Simulation summary

Q: What does r2SCAN meta-GGA give for a Ga atom (bonded to 4 O; 3.57 Å from the defect) at an O vacancy (charge +2; the missing O was bonded to 3 Ga; nearest metals Ga at 2.2 Å, Ga at 2.5 Å, Ga at 2.5 Å, Ga at 3.0 Å and Ga at 3.6 Å) in amorphous Ga2O3 (remark: not checked against measurements; a learned potential made the glass; without the cell's charged background, about 0.2 eV higher per unit of positive charge; with the core hole its sign may differ)?
A: The initial-state Ga 1s binding-energy shift (relative to its element's mean in the defect-free film) is -0.14 eV and the initial-state Ga 1s binding-energy shift (relative to the same atom without the defect) is -0.30 eV.

Task: estimate the r2SCAN meta-GGA result for a Ga atom (bonded to 4 O; 2.47 Å from the defect) at interstitial H (charge +1; as a hydroxyl; nearest metals Ga at 2.4 Å, Ga at 2.5 Å, In at 2.5 Å, Ga at 2.7 Å and Ga at 3.3 Å) in non-crystalline In-Ga oxide of metal composition In:Ga = 1:5 (remark: not checked against measurements; a learned potential made the glass; without the cell's charged background, about 0.2 eV higher per unit of positive charge; with the core hole its sign may differ).
Answer: initial-state Ga 1s binding-energy shift (relative to its element's mean in the defect-free film) -0.14 eV and initial-state Ga 1s binding-energy shift (relative to the same atom without the defect) 0.18 eV

Q: What does r2SCAN meta-GGA give for a Ga atom (neighbours O at 1.94, 1.95, 1.99, 2.13 and 2.14 Å; H at 1.66 Å; nearest metal Zn at 2.63 Å; 1.66 Å from the defect) at an O vacancy holding two H (charge 0; as two H on metals; the missing O was bonded to 3 Ga and 1 Zn; nearest metals Ga at 1.7 Å, Ga at 2.0 Å, Ga at 2.4 Å, Zn at 2.7 Å and Ga at 3.5 Å) in amorphous In-Ga-Zn-O (In:Ga:Zn = 1:4:1) (remark: not checked against measurements; a learned potential made the glass; with the core hole its sign may differ)?
A: The initial-state Ga 1s binding-energy shift (relative to its element's mean in the defect-free film) is -0.17 eV and the initial-state Ga 1s binding-energy shift (relative to the same atom without the defect) is -0.20 eV.

Task: estimate the r2SCAN meta-GGA result for a Ga atom (bonded to 4 O; 2.83 Å from the defect) at an O vacancy (charge 0; the missing O was bonded to 2 Ga and 1 Zn; nearest metals Zn at 1.6 Å, Ga at 1.7 Å, Ga at 2.3 Å, Ga at 2.8 Å and Zn at 3.7 Å) in amorphous In-Ga-Zn oxide (In:Ga:Zn = 1:2:1) (remark: not checked against measurements; a learned potential made the glass; with the core hole its sign may differ).
Answer: initial-state Ga 1s binding-energy shift (relative to its element's mean in the defect-free film) -0.07 eV and initial-state Ga 1s binding-energy shift (relative to the same atom without the defect) -0.02 eV

Task: estimate the r2SCAN meta-GGA result for a Ga atom (with a share of the trapped electrons; neighbours O at 1.88, 1.95 and 1.97 Å; nearest metal Ga at 2.41 Å; 2.88 Å from the defect) at interstitial H (charge -1; as a hydroxyl; nearest metals Ga at 2.5 Å, Zn at 2.5 Å, Ga at 2.6 Å, Ga at 2.7 Å and Ga at 2.9 Å) in amorphous Ga-Zn oxide (Ga:Zn = 5:1) (remark: not checked against measurements; a learned potential made the glass; metals trap two of the electrons; without the cell's charged background, about 0.2 eV higher per unit of positive charge; with the core hole its sign may differ).
Answer: initial-state Ga 1s binding-energy shift (relative to its element's mean in the defect-free film) -0.05 eV and initial-state Ga 1s binding-energy shift (relative to the same atom without the defect) 0.14 eV

Q: What does r2SCAN meta-GGA give for a Ga atom (bonded to 4 O; 3.26 Å from the defect) at interstitial H (charge -1; as a hydroxyl; nearest metals Ga at 2.4 Å, In at 2.5 Å, In at 2.6 Å, Ga at 3.1 Å and In at 3.2 Å) in non-crystalline In-Ga oxide of metal composition In:Ga = 1:1 (remark: not checked against measurements; a learned potential made the glass; metals trap two of the electrons, and in HSE06 such forms are almost never as stable as charge +1; includes a lasting rearrangement of the glass; without the cell's charged background, about 0.2 eV higher per unit of positive charge; with the core hole its sign may differ)?
A: The initial-state Ga 1s binding-energy shift (relative to its element's mean in the defect-free film) is -0.10 eV and the initial-state Ga 1s binding-energy shift (relative to the same atom without the defect) is -0.02 eV.

Task: estimate the r2SCAN meta-GGA result for a Ga atom (with a share of the trapped electrons; neighbours O at 1.89, 1.90 and 1.97 Å; nearest metal Zn at 2.56 Å; 1.52 Å from the defect) at an O vacancy (charge 0; the missing O was bonded to 1 Ga and 2 Zn; nearest metals Ga at 1.5 Å, Zn at 1.8 Å, Zn at 2.1 Å, Ga at 2.8 Å and Ga at 3.3 Å) in non-crystalline Ga-Zn oxide of metal composition Ga:Zn = 1:1 (remark: not checked against measurements; a learned potential made the glass; with the core hole its sign may differ).
Answer: initial-state Ga 1s binding-energy shift (relative to its element's mean in the defect-free film) 0.24 eV and initial-state Ga 1s binding-energy shift (relative to the same atom without the defect) 0.28 eV

Task: estimate the r2SCAN meta-GGA result for a Ga atom (bonded to 4 O; 2.55 Å from the defect) at interstitial H (charge -1; as a hydroxyl; nearest metals Zn at 2.3 Å, Zn at 2.4 Å, Ga at 2.5 Å, Ga at 2.6 Å and Zn at 2.7 Å) in amorphous In-Ga-Zn oxide (In:Ga:Zn = 2:3:1) (remark: not checked against measurements; a learned potential made the glass; metals trap two of the electrons, and in HSE06 such forms are almost never as stable as charge +1; without the cell's charged background, about 0.2 eV higher per unit of positive charge; with the core hole its sign may differ).
Answer: initial-state Ga 1s binding-energy shift (relative to its element's mean in the defect-free film) -0.14 eV and initial-state Ga 1s binding-energy shift (relative to the same atom without the defect) -0.03 eV